DFT results

| crystal | system | theory | remark | result |
|---|---|---|---|---|
| clean TiN(100) surface | reaction C6H18NSi2* + H2 → SiMe3(NHSiMe3) + H* at a full inhibitor layer of hexamethyldisilazane (bound by SiMe3(NHSiMe3) → Si2C6H18N* + ½ H2; 1.7 per nm²), at a gas pressure of 10 Pa, in a 1.78 nm² simulation cell | transition-state theory on r²SCAN+rVV10 | this method missed its lab check on layers' densities and losses | log10 of the net rate per site in s⁻¹ at 150 °C, ignoring competing reactions -6.8; log10 of the net rate per site in s⁻¹ at 250 °C, ignoring competing reactions -3.3; log10 of the net rate per site in s⁻¹ at 350 °C, ignoring competing reactions -1.1; log10 of the net rate per site in s⁻¹ at 450 °C, ignoring competing reactions -0.3 |
| amorphous HfO2 with 6.7 OH/nm² | reaction OH* + Hacac → acac* + H2O (Hacac = acetylacetone (enol)), at a gas pressure of 10 Pa, in a 1.19 nm² simulation cell | transition-state theory on optB88-vdW//r²SCAN+rVV10 | r2SCAN+rVV10 missed its lab check on sticking probabilities; one patch of a glass that a learned potential made | log10 of the net rate per site in s⁻¹ at 150 °C, ignoring competing reactions 4.4; log10 of the net rate per site in s⁻¹ at 250 °C, ignoring competing reactions 4.4; log10 of the net rate per site in s⁻¹ at 350 °C, ignoring competing reactions 4.3; log10 of the net rate per site in s⁻¹ at 450 °C, ignoring competing reactions 4.3 |
| amorphous Al2O3 with 7.2 OH/nm² | reaction C4H4N* + H* → pyrrole at a full inhibitor layer of pyrrole (bound by pyrrole + OH* → C4H4N* + H2O; 2.7 per nm²), in-plane cell area 1.11 nm² | transition-state theory on r²SCAN+rVV10 | this method missed its lab check on layers' densities and losses; one patch of a glass that a learned potential made; the slab has a lower form | log10 of the net rate per site in s⁻¹ at 150 °C, ignoring competing reactions 7.0; log10 of the net rate per site in s⁻¹ at 250 °C, ignoring competing reactions 8.2; log10 of the net rate per site in s⁻¹ at 350 °C, ignoring competing reactions 9.0; log10 of the net rate per site in s⁻¹ at 450 °C, ignoring competing reactions 9.5 |
| amorphous SiO2 with 4.1 OH/nm² | reaction O-H* + HfCp(NMe2)3 → O-Hf(C5H5)(NMe2)2* + HNMe2 (HfCp(NMe2)3 = (cyclopentadienyl)tris(dimethylamido)hafnium), at a gas pressure of 10 Pa, in a 1.45 nm² simulation cell | transition-state theory on rev-vdW-DF2//r²SCAN+rVV10 | this method missed its lab check on sticking probabilities; one patch of a glass that a learned potential made; the slab has a lower form | log10 of the net rate per site in s⁻¹ at 150 °C, ignoring competing reactions 4.1; log10 of the net rate per site in s⁻¹ at 250 °C, ignoring competing reactions 4.1; log10 of the net rate per site in s⁻¹ at 350 °C, ignoring competing reactions 4.0; log10 of the net rate per site in s⁻¹ at 450 °C, ignoring competing reactions 3.6 |
| amorphous Si3N4 with surface densities of 4.3 NH2 and 4.3 NH per nm² | reaction [C2F3O2]* + Ru(tmm)(CO)3 → [C2F3O2]Ru(tmm)(CO)2* + CO (Ru(tmm)(CO)3 = tricarbonyl(trimethylenemethane)ruthenium) at a full inhibitor layer of CF3COOH (bound by CF3COOH + NH2* → C2O2F3* + NH3; 3.4 per nm²), less one molecule per cell,, at a gas pressure of 10 Pa, in a 1.16 nm² simulation cell | transition-state theory on ωB97M-V//r²SCAN+rVV10 | not checked against measurements; an unconfirmed saddle; its edge-sharing tetrahedra may be unusually reactive; one patch of a glass that a learned potential made; the separated products may be too high; the slab has a lower form; with estimated vibrations | log10 of the net rate per site in s⁻¹ at 150 °C, ignoring competing reactions -12.2; log10 of the net rate per site in s⁻¹ at 250 °C, ignoring competing reactions -9.9; log10 of the net rate per site in s⁻¹ at 350 °C, ignoring competing reactions -8.3 |
| bare NiSi(010), in the setting Pnma, whose b is the shortest axis | reaction Ru(tmm)(CO)3 → Ru(tmm)(CO)2* + CO* (Ru(tmm)(CO)3 = tricarbonyl(trimethylenemethane)ruthenium) at a full inhibitor layer of aniline (bound by aniline → C6H6N* + H*; 2.7 per nm²), 1.13 nm² cell, gas at 10 Pa | transition-state theory on r²SCAN+rVV10 | not checked against measurements; from a constrained structure, not a true saddle; the product can fall back, so it assumes a further step that takes 1 s; the slab has a lower form; with estimated vibrations | log10 of the net rate per site in s⁻¹ at 150 °C, ignoring competing reactions -17.3; log10 of the net rate per site in s⁻¹ at 250 °C, ignoring competing reactions -17.0; log10 of the net rate per site in s⁻¹ at 350 °C, ignoring competing reactions -16.8 |
| amorphous Ta2O5 with 4.7 OH/nm² | reaction O-H* + Ru(PhEt)(Et-chd) → O-Ru(Et-chd)(PhEt·H)* (Ru(PhEt)(Et-chd) = (1-ethyl-1,4-cyclohexadiene)(ethylbenzene)ruthenium), at a gas pressure of 10 Pa, in a 1.27 nm² simulation cell | transition-state theory on rev-vdW-DF2//r²SCAN+rVV10 | this method missed its lab check on sticking probabilities; a lower path may exist; one patch of a glass that a learned potential made; the path runs on past a lower product; the product can fall back, so it assumes a further step that takes 1 s; the slab has a lower form; with estimated vibrations | log10 of the net rate per site in s⁻¹ at 150 °C, ignoring competing reactions -9.7; log10 of the net rate per site in s⁻¹ at 250 °C, ignoring competing reactions -10.9; log10 of the net rate per site in s⁻¹ at 350 °C, ignoring competing reactions -11.7; log10 of the net rate per site in s⁻¹ at 450 °C, ignoring competing reactions -12.2 |
| Ru (0001), bare | reaction [C5HF6O2]* + RuO4 → [C5HF6O2]O2RuO2* at a full inhibitor layer of hexafluoroacetylacetone (enol) (bound by Hhfac → C5HO2F6* + ½ H2; 2.5 per nm²), at a gas pressure of 10 Pa, in a 1.57 nm² simulation cell | transition-state theory on r²SCAN+rVV10 | not checked against measurements; the product can fall back, so it assumes a further step that takes 1 s; with estimated vibrations | log10 of the net rate per site in s⁻¹ at 150 °C, ignoring competing reactions -6.6; log10 of the net rate per site in s⁻¹ at 250 °C, ignoring competing reactions -7.7; log10 of the net rate per site in s⁻¹ at 350 °C, ignoring competing reactions -8.6 |
| W (110), bare | reaction SiMe2(nOct)(NMe2) → SiC11H26N* + CH3* (SiMe2(nOct)(NMe2) = (dimethylamino)dimethyl(octyl)silane), at a gas pressure of 10 Pa, in a 1.48 nm² simulation cell | transition-state theory on optB88-vdW//r²SCAN+rVV10 | r2SCAN+rVV10 missed its lab check on sticking probabilities; crowded by its periodic images; with estimated vibrations | log10 of the net rate per site in s⁻¹ at 150 °C, ignoring competing reactions 2.3; log10 of the net rate per site in s⁻¹ at 250 °C, ignoring competing reactions 3.8; log10 of the net rate per site in s⁻¹ at 350 °C, ignoring competing reactions 4.0; log10 of the net rate per site in s⁻¹ at 450 °C, ignoring competing reactions 2.0 |
| amorphous TiO2 with 4.1 OH per nm² | reaction aniline → aniline* (which only swaps a proton with the surface), 1.46 nm² cell, gas at 10 Pa | transition-state theory on optB88-vdW//r²SCAN+rVV10 | r2SCAN+rVV10 missed its lab check on sticking probabilities; one patch of a glass that a learned potential made; other bonds change too; the product can fall back, so it assumes a further step that takes 1 s; the saddle may be that of another motion; the step only swaps a proton, and leaves the molecule whole; with estimated vibrations | log10 of the net rate per site in s⁻¹ at 150 °C, ignoring competing reactions -1.7; log10 of the net rate per site in s⁻¹ at 250 °C, ignoring competing reactions -2.8; log10 of the net rate per site in s⁻¹ at 350 °C, ignoring competing reactions -4.5; log10 of the net rate per site in s⁻¹ at 450 °C, ignoring competing reactions -5.8 |
| Si0.5Ge0.5(100)-(2×1), with one Cl on each dimer atom | reaction SiH4 → SiH3* + H* (opening one of the surface's Si-Ge bonds), 1.22 nm² cell, gas at 10 Pa | transition-state theory on r²SCAN+rVV10 | this method missed its lab check on sticking probabilities; one random arrangement of the alloy; the product can fall back, so it assumes a further step that takes 1 s; with estimated vibrations | log10 of the net rate per site in s⁻¹ at 150 °C, ignoring competing reactions -20.6; log10 of the net rate per site in s⁻¹ at 250 °C, ignoring competing reactions -16.5; log10 of the net rate per site in s⁻¹ at 350 °C, ignoring competing reactions -15.4; log10 of the net rate per site in s⁻¹ at 450 °C, ignoring competing reactions -14.9 |
| AlN(0001) with 75% of the surface Al atoms bearing NH2 and 25% bearing NH3 | reaction N-H* + MoO2Br2 → N-MoO2Br* + HBr, at a gas pressure of 10 Pa, in a 1.00 nm² simulation cell | transition-state theory on optB88-vdW//r²SCAN+rVV10 | r2SCAN+rVV10 missed its lab check on sticking probabilities; includes a surface proton's move; the adsorbed by-product has given its proton to another atom; the polar slab has an unscreened field | log10 of the net rate per site in s⁻¹ at 150 °C, ignoring competing reactions 0.4; log10 of the net rate per site in s⁻¹ at 250 °C, ignoring competing reactions 0.2; log10 of the net rate per site in s⁻¹ at 350 °C, ignoring competing reactions 0.0; log10 of the net rate per site in s⁻¹ at 450 °C, ignoring competing reactions -0.1 |
| Pt (111), bare | reaction Si(nPr)(OMe)3 → Si(nPr)(OMe)2* + OMe* (Si(nPr)(OMe)3 = trimethoxy(propyl)silane), at a gas pressure of 10 Pa, in a 1.07 nm² simulation cell | transition-state theory on rev-vdW-DF2//r²SCAN+rVV10 | this method missed its lab check on sticking probabilities; its electronic state is in doubt; the product can fall back, so it assumes a further step that takes 1 s | log10 of the net rate per site in s⁻¹ at 150 °C, ignoring competing reactions -11.9; log10 of the net rate per site in s⁻¹ at 250 °C, ignoring competing reactions -12.8; log10 of the net rate per site in s⁻¹ at 350 °C, ignoring competing reactions -13.4; log10 of the net rate per site in s⁻¹ at 450 °C, ignoring competing reactions -13.8 |
| Cu (111), bare | reaction AlMe2(OiPr) → C5H12AlO* + H* (by C-H scission; AlMe2(OiPr) = isopropoxodimethylaluminium), at a gas pressure of 10 Pa, in a 0.88 nm² simulation cell | transition-state theory on optB88-vdW//r²SCAN+rVV10 | r2SCAN+rVV10 missed its lab check on sticking probabilities; assumes that the H is carried off | log10 of the net rate per site in s⁻¹ at 150 °C, ignoring competing reactions 4.0; log10 of the net rate per site in s⁻¹ at 250 °C, ignoring competing reactions 3.7; log10 of the net rate per site in s⁻¹ at 350 °C, ignoring competing reactions 3.0; log10 of the net rate per site in s⁻¹ at 450 °C, ignoring competing reactions 2.5 |
| amorphous MoO3 with 4.1 OH per nm² (a model of molybdenum's native oxide) | reaction O-H* + HfI4 → O-HfI3* + HI, 1.46 nm² cell, gas at 10 Pa | transition-state theory on HSE06-D3(BJ)//r²SCAN+rVV10 | r2SCAN+rVV10 missed its lab check on sticking probabilities; a structure isn't fully relaxed; includes a rearrangement of the surface; one patch of a glass that a learned potential made | log10 of the net rate per site in s⁻¹ at 150 °C, ignoring competing reactions 4.0; log10 of the net rate per site in s⁻¹ at 250 °C, ignoring competing reactions 3.9; log10 of the net rate per site in s⁻¹ at 350 °C, ignoring competing reactions 3.9; log10 of the net rate per site in s⁻¹ at 450 °C, ignoring competing reactions 3.9 |
| Mo (110), bare | reaction MoCp2H2 → MoH(C5H5)2* + H* (MoCp2H2 = bis(cyclopentadienyl)dihydridomolybdenum) at a full inhibitor layer of (dimethylamino)trimethylsilane (bound by SiMe3(NMe2) → SiC5H14N* + ½ H2; 2.0 per nm²), less one molecule per cell,, at a gas pressure of 10 Pa, in a 1.54 nm² simulation cell | transition-state theory on optB88-vdW//r²SCAN+rVV10 | not checked against measurements; from a constrained structure, not a true saddle; the true top may be higher; with estimated vibrations | log10 of the net rate per site in s⁻¹ at 150 °C, ignoring competing reactions 4.2; log10 of the net rate per site in s⁻¹ at 250 °C, ignoring competing reactions 4.2; log10 of the net rate per site in s⁻¹ at 350 °C, ignoring competing reactions 4.1 |